{"formula": "Pb2SnSSe2", "sg": "Imm2", "xc": "hybrid DFT (HSE06)", "theoretical energy band gap [eV]": 0.33}
{"formula": "Sr-Fe-Ga compound SrFeGa4", "sg": "Pmma", "case": "Si(Ga) (4-fold site), substituted fraction x = 1/16", "xc": "hybrid DFT (HSE06)", "remark": "doubtful: it includes the strain energy of another functional's geometry", "ΔE_sub [eV]": 0.07}
{"formula": "MnSb2 (manganese antimonide)", "sg": "Pa-3", "xc": "SevenNet-0 (machine-learned potential)", "modulus of rigidity (Hill average) [GPa]": 26.33, "polycrystalline Young's modulus (Hill) [GPa]": 68.11, "second-order elastic constant C11 [GPa]": 96.48, "second-order elastic constant C12 [GPa]": 34.11, "second-order elastic constant C44 [GPa]": 23.51, "VRH Poisson's ratio": 0.293}
{"formula": "W3Te4", "sg": "R-3", "case": "(10-11) surface, 14.1 Å film", "xc": "DFT (r2SCAN)", "nearest-neighbor distance averaged over all atoms [angstrom]": 2.706, "slab thickness between the outermost nuclei [angstrom]": 12.66, "shortest interatomic distance [angstrom]": 2.647}
{"formula": "Tl2HgSnTe4 (thallium mercury tin telluride)", "sg": "I-42m", "xc": "PET-OMAD-S (machine-learned potential)", "E_form [eV/atom]": -0.21}
{"formula": "Cr-Ru compound CrRu3", "sg": "P63/mmc", "case": "(0001) surface plane, 8.4 Å thick", "xc": "WC", "vacuum work function [eV]": 4.68}
{"formula": "V-Ni compound VNi", "sg": "P4/nmm", "case": "(100) surface plane, 8.8 Å thick", "xc": "DFT (r2SCAN)", "density of states N(E) averaged over approximately EF ± 0.2 eV [states/eV per atom]": 1.220}
{"formula": "Mg-Hf-Zn compound MgHfZn", "case": "slab model of the (100) surface, slab thickness of about 8 Å", "xc": "DFT (r2SCAN)", "theoretical energy band gap [eV]": 0.00}
{"formula": "RbTbS2 (rubidium terbium sulfide)", "sg": "R-3m", "case": "neutral V(Tb), 28-atom supercell, elemental reference states", "xc": "DFT (PBEsol)", "ΔEf [eV]": 7.66}
{"formula": "ScInN2", "sg": "Pmc21", "xc": "DFT (PBEsol)", "lattice parameter along the a axis [angstrom]": 3.540, "lattice parameter b [angstrom]": 6.101, "unit cell dimension c [angstrom]": 5.475, "ρ [g/cm³]": 5.275, "nearest-neighbor distance averaged over all atoms [angstrom]": 2.107, "average nearest-neighbor distance around In (CN = 4) [angstrom]": 2.164}
{"formula": "RaCoO6At", "sg": "P312", "xc": "DFT (PBEsol)", "hole effective mass mh* harmonically averaged over directions [m_e]": 2.913, "modulus of rigidity (Hill average) [GPa]": 38.05, "polycrystalline Young's modulus (Hill) [GPa]": 100.5, "second-order elastic constant C11 [GPa]": 177.7, "second-order elastic constant C12 [GPa]": 87.02}
{"formula": "Y-Fe-In compound Y2Fe2In", "sg": "P2/m", "xc": "SOGGA11", "density of states N(E) averaged over approximately EF ± 0.4 eV [states/eV per atom]": 1.020}
{"formula": "Mo-Pd compound MoPd7", "sg": "I4/mmm", "xc": "SevenNet-l3i5 (machine-learned potential)", "minimum optical phonon frequency ω_min at the Γ point (imaginary modes negative) [cm-1]": 87.40}
{"formula": "CoNiSi", "sg": "Pnma", "case": "Mo substituting for Co, 1 in 8", "xc": "DFT (r2SCAN)", "ΔE_sub [eV]": 0.87}
{"formula": "BaRuIrAs2", "sg": "I-4m2", "case": "(100) surface, 4.1 Å film", "xc": "DFT (r2SCAN)", "vacuum work function [eV]": 4.28}
{"formula": "Ti3IrO", "sg": "Cmcm", "case": "(110) surface, 8.6 Å film", "xc": "hybrid DFT (HSE06)", "remark": "doubtful: it includes the strain energy of another functional's geometry", "surface energy per unit area [J/m²]": 2.24}
{"formula": "Rh2Ni2AsP", "sg": "P4mm", "case": "Bi substituting for As, 1 in 4", "xc": "DFT (r2SCAN)", "density of states N(E) averaged over approximately EF ± 0.4 eV [states/eV per atom]": 0.235}
{"formula": "Mg-Mn-Pd compound MgMn2Pd5", "sg": "C2/m", "case": "Ag(Pd) (next to 2 Mg, 4 Mn and 6 Pd), substituted fraction x = 1/20", "xc": "BEEF-vdW", "density of states N(E) averaged over approximately EF ± 0.4 eV [states/eV per atom]": 0.404, "total magnetization of the cell [μB]": 0.070, "max. atomic spin moment ms [μB]": 3.874}
{"formula": "Mg-Zn-In compound Mg6ZnIn2", "sg": "P-62m", "xc": "MVS", "density of states N(E) averaged over approximately EF ± 0.4 eV [states/eV per atom]": 0.310}
{"formula": "Fe-Sn compound Fe5Sn3", "sg": "Cmmm", "xc": "DFT (r2SCAN)", "net spin moment [Bohr magnetons per atom]": 1.43}
{"formula": "SrMnF5 (strontium manganese fluoride)", "sg": "C2/c", "case": "Br(F) (site 1 of 3), substituted fraction x = 1/20", "xc": "WC", "remark": "not the ground state; doubtful: it includes the strain energy of another functional's geometry", "ΔE_sub [eV]": 2.76}
{"formula": "WMoGeSi3", "sg": "P4/mmm", "case": "neutral V(Ge), 48-atom supercell, elemental reference states", "xc": "PET-OMat-S (machine-learned potential)", "ΔEf [eV]": 1.62}
{"formula": "Mg-Hf-Rh-Ga compound MgHfRhGa", "sg": "F-43m", "xc": "hybrid DFT (HSE06)", "theoretical energy band gap [eV]": 0.00}
{"formula": "Nb3VMo2Si2 (niobium vanadium molybdenum silicide)", "sg": "Pmm2", "xc": "DFT (r2SCAN)", "E_form [eV/atom]": -0.43}